First-principles data

Task: estimate the r2SCAN result for a-Co-B-Fe (22 at.% B and 21 at.% Fe, balance Co) (remark: a learned potential made the glass).
Answer: density 8.022 g/cc, CN_avg 12.2, bond length averaged over all bonds 2.411 Å and energy of formation ΔEf 0.00348 eV/atom

Task: estimate the r2SCAN+rVV10 result for a-Se-Ge-Te (21 at.% Ge and 13 at.% Te, balance Se) (remark: a learned potential made the glass).
Answer: density 4.336 g/cc, E 13.3 GPa, CN_avg 2.44, bond length averaged over all bonds 2.422 Å and energy of formation ΔEf -0.102 eV/atom

Q: What does r2SCAN+rVV10 give for amorphous Sb27Ga17Te50Se6 (remark: a learned potential made the glass)?
A: The density is 5.581 g/cc, the E is 21.8 GPa, the CN_avg is 2.89, the bond length averaged over all bonds is 2.761 Å and the energy of formation ΔEf is -0.142 eV/atom.

Q: What does r2SCAN+rVV10 give for a-As-Se-P-Sb (38 at.% Se, 7 at.% P and 5 at.% Sb, balance As) (remark: a learned potential made the glass)?
A: The density is 4.541 g/cc, the E is 19.1 GPa, the CN_avg is 2.64, the bond length averaged over all bonds is 2.458 Å and the energy of formation ΔEf is 0.0230 eV/atom.

Task: estimate the r2SCAN+rVV10 result for amorphous yttrium niobium oxide (Y0.86Nb0.14O1.64) (remark: a learned potential made the glass).
Answer: density 5.129 g/cc, E 115 GPa, average number of nearest neighbors per cation 6.23, bond length averaged over all bonds 2.249 Å and energy of formation ΔEf -3.69 eV/atom

Q: What does r2SCAN+rVV10 give for amorphous aluminum germanium silicon oxide (Ge/(Al+Ge+Si) = 0.19, Si/(Al+Ge+Si) = 0.13) (remark: a learned potential made the glass)?
A: The density is 3.354 g/cc, the E is 121 GPa, the average number of nearest neighbors per cation is 4.55, the bond length averaged over all bonds is 1.790 Å and the energy of formation ΔEf is -2.86 eV/atom.

Task: estimate the r2SCAN+rVV10 result for amorphous Sn79Zr21 oxide (remark: a learned potential made the glass).
Answer: density 6.411 g/cc, E 141 GPa, average number of nearest neighbors per cation 6.10, bond length averaged over all bonds 2.088 Å and energy of formation ΔEf -2.15 eV/atom

Q: What does r2SCAN+rVV10 give for a-Se-Si-Te-Ge (37 at.% Si, 13 at.% Te and 11 at.% Ge, balance Se) (remark: a learned potential made the glass)?
A: The density is 3.783 g/cc, the E is 26.5 GPa, the CN_avg is 2.94, the bond length averaged over all bonds is 2.393 Å and the energy of formation ΔEf is -0.174 eV/atom.

Q: What does r2SCAN+rVV10 give for a-Se-Ge-As (16 at.% Ge and 8 at.% As, balance Se) (remark: a learned potential made the glass)?
A: The density is 4.242 g/cc, the E is 12.9 GPa, the CN_avg is 2.40, the bond length averaged over all bonds is 2.384 Å and the energy of formation ΔEf is -0.0883 eV/atom.

Q: What does r2SCAN+rVV10 give for a-Ge-Sb-Te-Se (29 at.% Sb, 29 at.% Te and 10 at.% Se, balance Ge) (remark: a learned potential made the glass)?
A: The density is 5.626 g/cc, the E is 30.1 GPa, the CN_avg is 3.02, the bond length averaged over all bonds is 2.709 Å and the energy of formation ΔEf is 0.0454 eV/atom.

Q: What does r2SCAN+rVV10 give for a-Te-Sb-Se (15 at.% Sb and 11 at.% Se, balance Te) (remark: a learned potential made the glass)?
A: The density is 5.691 g/cc, the E is 18.2 GPa, the CN_avg is 2.38, the bond length averaged over all bonds is 2.822 Å and the energy of formation ΔEf is 0.0533 eV/atom.

Task: estimate the r2SCAN+rVV10 result for amorphous silicon zirconium aluminum oxide (Zr/(Si+Zr+Al) = 0.25, Al/(Si+Zr+Al) = 0.11) (remark: a learned potential made the glass).
Answer: density 3.056 g/cc, E 81.3 GPa, average number of nearest neighbors per cation 4.45, bond length averaged over all bonds 1.787 Å and energy of formation ΔEf -3.12 eV/atom

Q: What does r2SCAN+rVV10 give for amorphous La80Mg12Sr8 oxynitride with 6% N (remark: a learned potential made the glass)?
A: The density is 5.821 g/cc, the E is 74.7 GPa, the average number of nearest neighbors per cation is 5.79, the bond length averaged over all bonds is 2.413 Å and the energy of formation ΔEf is -3.34 eV/atom.

Task: estimate the r2SCAN+rVV10 result for a-AlSrON (29.2 at.% Al, 16.4 at.% Sr, 43 at.% O and 11.4 at.% N) (remark: a learned potential made the glass).
Answer: density 3.660 g/cc, E 104 GPa, average number of nearest neighbors per cation 4.87, bond length averaged over all bonds 2.177 Å and energy of formation ΔEf -2.80 eV/atom

Q: What does r2SCAN+rVV10 give for amorphous Ge45Sb8Se28S19 (remark: a learned potential made the glass)?
A: The density is 4.555 g/cc, the E is 33.2 GPa, the CN_avg is 2.99, the bond length averaged over all bonds is 2.474 Å and the energy of formation ΔEf is -0.110 eV/atom.

Q: What does r2SCAN+rVV10 give for a-Ti-Si-O (cation ratio Ti:Si = 72:28) (remark: a learned potential made the glass)?
A: The density is 3.342 g/cc, the E is 92.5 GPa, the average number of nearest neighbors per cation is 5.00, the bond length averaged over all bonds is 1.859 Å and the energy of formation ΔEf is -3.17 eV/atom.

Q: What does r2SCAN give for a-Ni-P-B (25 at.% P and 15 at.% B, balance Ni) (remark: a learned potential made the glass)?
A: The density is 6.886 g/cc, the CN_avg is 10.1, the bond length averaged over all bonds is 2.356 Å and the energy of formation ΔEf is -0.298 eV/atom.

Task: estimate the r2SCAN+rVV10 result for amorphous Al60Ba40 oxide (remark: a learned potential made the glass).
Answer: density 4.173 g/cc, E 64.1 GPa, average number of nearest neighbors per cation 5.18, bond length averaged over all bonds 2.309 Å and energy of formation ΔEf -3.22 eV/atom

Q: What does r2SCAN+rVV10 give for amorphous hafnium titanium yttrium oxide (Ti/(Hf+Ti+Y) = 0.25, Y/(Hf+Ti+Y) = 0.17) (remark: a learned potential made the glass)?
A: The density is 7.444 g/cc, the E is 133 GPa, the average number of nearest neighbors per cation is 6.22, the bond length averaged over all bonds is 2.107 Å and the energy of formation ΔEf is -3.67 eV/atom.

Task: estimate the r2SCAN result for amorphous Co46Ni33P11Fe10 (remark: a learned potential made the glass).
Answer: density 8.356 g/cc, CN_avg 12.3, bond length averaged over all bonds 2.492 Å and energy of formation ΔEf -0.0451 eV/atom

Task: estimate the r2SCAN+rVV10 result for a-ITZO (In:Sn:Zn = 60:21:19) (remark: a learned potential made the glass).
Answer: density 6.566 g/cc, E 107 GPa, average number of nearest neighbors per cation 5.39, bond length averaged over all bonds 2.112 Å and energy of formation ΔEf -1.73 eV/atom

Task: estimate the r2SCAN result for a-Co-Fe-B (28 at.% Fe and 16 at.% B, balance Co) (remark: a learned potential made the glass).
Answer: density 8.109 g/cc, CN_avg 12.4, bond length averaged over all bonds 2.456 Å and energy of formation ΔEf 0.0222 eV/atom

Q: What does r2SCAN+rVV10 give for a-SiCaON (28.1 at.% Si, 10.4 at.% Ca, 51 at.% O and 10.4 at.% N) (remark: a learned potential made the glass)?
A: The density is 2.646 g/cc, the E is 79.6 GPa, the average number of nearest neighbors per cation is 4.54, the bond length averaged over all bonds is 1.928 Å and the energy of formation ΔEf is -2.73 eV/atom.

Q: What does r2SCAN give for a-Ni-Y-Ta (42 at.% Y and 5 at.% Ta, balance Ni) (remark: a learned potential made the glass)?
A: The density is 6.779 g/cc, the CN_avg is 11.6, the bond length averaged over all bonds is 2.972 Å and the energy of formation ΔEf is -0.249 eV/atom.